DFT results

Ba₂Sn₃S₈ (space group C2/m, monoclinic), point defect Br(S) (site 2 of 3), 1 out of 16 / LDA (remark: doubtful: it includes the strain energy of another functional's geometry) / substitution energy E_sub -0.53 eV
In2Al3BAs6 (space group Cm), Ga substituting for In (site 2 of 2), 1 in 6 / r2SCAN+D3(BJ) / substitution energy E_sub -0.36 eV
MgGa (space group Cmcm, orthorhombic), point defect Pb(Mg), 1 out of 12 / vdW-DF-cx (remark: doubtful: it includes the strain energy of another functional's geometry) / substitution energy E_sub 0.81 eV
BaGa2O4 (space group Ama2), Ge substituting for Ga, 1 in 12 / optB88-vdW (remark: doubtful: it includes the strain energy of another functional's geometry) / substitution energy E_sub 1.76 eV
Ca₂MgAg₄Al₃ (space group P4̄m2, tetragonal), point defect Mn(Mg), 1 out of 4 / r²SCAN / substitution energy E_sub 0.51 eV
CuIn₂Bi₂ (space group C2/c, monoclinic), point defect Mg(In), 1 out of 12 / MACE-MPA-0 (machine-learned potential) / substitution energy E_sub -0.31 eV
La₄AgZn₃ (space group P4/mmm, tetragonal), point defect Pd(Ag), 1 out of 4 / r²SCAN / substitution energy E_sub -0.99 eV
ZrO2 (space group P42/nmc), Ru substituting for Zr, 1 in 16 / HSE06 / substitution energy E_sub 8.68 eV
TiSi2 (space group C2/c), Nb substituting for Ti, 1 in 10 / vdW-DF-cx (remark: doubtful: it includes the strain energy of another functional's geometry) / substitution energy E_sub 0.45 eV
Co3Zn2Ge2 (space group R-3m), Pd substituting for Co (11-fold site), 1 in 12 / PET-OMat-S (machine-learned potential) / substitution energy E_sub -0.36 eV
A15 V₃Pd (space group Pm3̄n, cubic), point defect Pt(V), 1 out of 24 / r2SCAN+SOC / substitution energy E_sub -0.94 eV
Mg4Sc5Al (space group P4/mmm), Cd substituting for Mg (14-fold site), 1 in 16 / MACE-MPA-0 (machine-learned potential) / substitution energy E_sub -0.52 eV